Simulation summary

Task: estimate the optB88-vdW//r2SCAN+rVV10 result for the reaction O-H* + MoCl5 → O-MoCl4* + HCl at a full inhibitor layer of (3-aminopropyl)triethoxysilane (bound by APTES + H* → SiC7H18NO2* + C2H6O; 1.4 per nm²) on amorphous SiO2 surface bearing 4.1 OH groups per nm² (1.45 nm² cell) (remark: not checked against measurements; one patch of a glass that a learned potential made; the separated products may be too high; the slab has a lower form).
Answer: reaction energy from the separated reactants to the separated products 0.10 eV

Task: estimate the LAK on r2SCAN geometries result for an O atom (neighbours Ga at 1.95 Å (which has 5 O), Ga at 1.96 Å (5 O), In at 2.11 Å (5 O); H at 2.26 Å; 2.26 Å from the defect) at interstitial H (charge 0; as H on metal; nearest metals In at 1.9 Å, Ga at 2.3 Å, In at 2.5 Å, Ga at 2.9 Å and In at 3.1 Å) in amorphous InGaO_x (In/Ga = 1/1) (remark: a learned potential made the glass; the structure isn't a minimum in HSE06; this form is never the stable one in HSE06).
Answer: one-third of the trace of the ¹⁷O hyperfine tensor -60.0 MHz, smallest-magnitude principal value of the ¹⁷O hyperfine tensor -26.0 MHz, principal ¹⁷O HFCC (middle in magnitude) -26.0 MHz and oxygen-17 principal hyperfine parameter A of largest magnitude -128 MHz

Q: What does transition-state theory on optB88-vdW//r2SCAN+rVV10 give for the reaction Mo(NtBu)2(NMe2)2 → Mo(NtBu)2(NMe2)* + NMe2* (Mo(NtBu)2(NMe2)2 = bis(tert-butylimido)bis(dimethylamido)molybdenum) at a full inhibitor layer of butylphosphonic acid (bound by BuPO3H2 → PC4H10O3* + ½ H2; 5.9 per nm²) on bare Mo(110) slab (1.54 nm² cell, gas at 10 Pa) (remark: not checked against measurements; a structure isn't fully relaxed; a surface atom is drawn up, over an unknown barrier; an inhibitor lifts off the surface, over an unknown barrier; from a constrained structure, not a true saddle; includes a rearrangement of the surface; its electronic state is in doubt; the inhibitors move aside, over an unknown barrier; with estimated vibrations)?
A: The Arrhenius activation energy referenced to the adsorbed state at 250 °C is 4.15 eV, the decadic logarithm of the rate coefficient in s⁻¹ for reaction out of the adsorbed state at 250 °C is -31.5 and the log10 of the fraction of impinging molecules that react at 250 °C is -44.3.

Task: estimate the LAK on r2SCAN geometries result for an O atom (bonded to 1 In, 1 Ga and 1 Zn; 3.68 Å from the defect) at an O vacancy (charge +2; the missing O was bonded to 1 In, 1 Ga and 2 Zn; nearest metals Zn at 1.8 Å, Zn at 1.8 Å, Ga at 2.7 Å, In at 3.0 Å and Zn at 3.0 Å) in amorphous InGaZnO4 (cooled at 3 K/ps) (remark: such values missed their lab check; a learned potential made the glass; includes a lasting rearrangement of the glass).
Answer: ¹⁷O quadrupole coupling constant (C_Q) 2.01 MHz

Q: What does HSE06 ΔSCF on r2SCAN geometries give for P at the O position in monoclinic HfO2 (P21/c) (charge -1, on the O site with 3 Hf at 2.04 to 2.14 Å, atom: P with 5 Hf at 2.38 to 3.06 Å and 8 O at 2.72 to 3.07 Å, part of the defect) (remark: such values missed their lab check, which had only other elements)?
A: The P 2p core-level binding energy shift relative to substitutional P on the Hf site in charge state +1 is -8.60 eV.

Q: What does r²SCAN give for Te-doped 3C-SiC (F-43m) with 6.25% of the C sites substituted (3.0×10²¹ cm⁻³) (periodic array of neutral dopants, at the undoped r2SCAN lattice, no spin-orbit coupling) (remark: the same calculation in HSE06 missed its lab check; the Fermi level is uncertain)?
A: The Fermi level relative to the valence band maximum is 2.160 eV.

Q: What does RPBE ΔSCF on r2SCAN+rVV10 geometries give for a surface Si atom (bonded to 2 Si and 4 Ti, and to C of the adsorbate; level with the adsorbate-free surface's top heavy atom) beside intact adsorbed CF3COOH on bare C54-TiSi2(001) (coverage 0.64 per nm²) (remark: its lab check passed, but had no case like this; the thin slab distorts; the surface is metastable, as it has a lower form)?
A: The silicon 2p3/2 electron binding energy below the Fermi level after calibration against a single experimental peak is 99.45 eV and the ΔBE(Si 2p3/2) vs. the substrate peak is 0.37 eV.

Q: What does rev-vdW-DF2 give for RuO2 on Ru(0001) with 5.9 preadsorbed I atoms per nm² (1.02 nm² cell)?
A: The net QTAIM charge on the adsorbate is -0.81 e, the work function shift upon adsorption is 0.18 eV and the highest harmonic vibrational frequency of the adsorbate is 606 cm⁻¹.